First-principles data

Compound	Space group	System	Theory	Remark	Surface energy per unit area [J/m2]
monoclinic Pt<sub>3</sub>Si	-	(110) face, 4.5 Å film	PET-OMat-S (machine-learned potential)	-	1.3
Ti<sub>5</sub>Se<sub>4</sub>	I4/m, no. 87	(101) face, 9.7 Å film	LDA	doubtful: it includes the strain energy of another functional's geometry	1.7
Al<sub>4</sub>CuCo<sub>2</sub>Ru	I4/mmm, no. 139	(100) face, 7.9 Å film	PBEsol	-	2.3
Cu<sub>4</sub>CaP<sub>2</sub>	P4<sub>2</sub>/mnm, no. 136	(001) face, 9.4 Å film	r2SCAN	-	1.1
Co<sub>2</sub>CaBP	I4mm, no. 107	(100) face, 5.4 Å film	SevenNet-l3i5 (machine-learned potential)	-	1.7
Zn<sub>5</sub>PdPt<sub>4</sub>	P4/mmm, no. 123	(110) face, 6.0 Å film	MACE-MPA-0 (machine-learned potential)	-	1.4
β′-AlNi<sub>2</sub>Ti	-	(110) face, 4.1 Å film	SevenNet-l3i5 (machine-learned potential)	-	1.4
CuIrLaCa	Amm2, no. 38	(110) face, 8.6 Å film	r2SCAN+SOC	doubtful: it includes the strain energy of another functional's geometry	0.9
Rh<sub>5</sub>Ti	Cmmm, no. 65	(100) face, 7.6 Å film	BLYP	doubtful: it includes the strain energy of another functional's geometry	1.8
orthorhombic Cs2ZnSi (010) surface	Cmcm, orthorhombic	film thickness 19.4 Å	HSE12s	doubtful: it includes the strain energy of another functional's geometry	0.3
Ca5Ag4Zn	P4/mmm	(110) surface, 5.2 Å film	HSE06	doubtful: it includes the strain energy of another functional's geometry	0.6
Pd<sub>4</sub>BaGe<sub>4</sub>	I4/m, no. 87	(100) face, 8.6 Å film	MACE-MPA-0 (machine-learned potential)	-	0.6
Co<sub>4</sub>Fe<sub>2</sub>CGe<sub>2</sub>	I4/mmm, no. 139	(101) face, 12.4 Å film	PET-OMat-S (machine-learned potential)	-	1.6
Cu<sub>2</sub>MoTi<sub>5</sub>	I4/mmm, no. 139	(100) face, 8.9 Å film	HSE06	doubtful: it includes the strain energy of another functional's geometry	2.0
HfV3In2C2	P3m1	(11-20) surface, 4.6 Å film	PBEsol	-	2.2
TaY<sub>4</sub>N<sub>5</sub>	I4, no. 79	(110) face, 5.3 Å film	r2SCAN	-	1.9
Ga<sub>2</sub>Pt<sub>4</sub>Sr	P4<sub>2</sub>/mnm, no. 136	(001) face, 8.0 Å film	optB88-vdW	doubtful: it includes the strain energy of another functional's geometry	1.6
ThCr2Si2-type Co<sub>2</sub>SrSi<sub>2</sub>	-	(100) face, 5.8 Å film	HSE06	doubtful: it includes the strain energy of another functional's geometry	1.7
Ag2SO3	P21/c	(001) surface, 14.1 Å film	HSE06	-	0.2
Tl<sub>5</sub>Br<sub>4</sub>I	C2/m, no. 12	(110) face, 8.9 Å film	mBEEF	doubtful: it includes the strain energy of another functional's geometry	0.2
V<sub>3</sub>B<sub>3</sub>C	Cmcm, no. 63	(001) face, 4.4 Å film	HSEsol	doubtful: it includes the strain energy of another functional's geometry	4.0
Rh<sub>8</sub>Ti	I4/mmm, no. 139	(110) face, 22.8 Å film	N12	doubtful: it includes the strain energy of another functional's geometry	2.4
IrFe<sub>3</sub>	R-3m, no. 166	(0001) face, 4.3 Å film	PBEsol	-	2.9
Mo<sub>2</sub>Y<sub>2</sub>Ge<sub>2</sub>C	C2/m, no. 12	(100) face, 4.6 Å film	MACE-MPA-0 (machine-learned potential)	-	2.4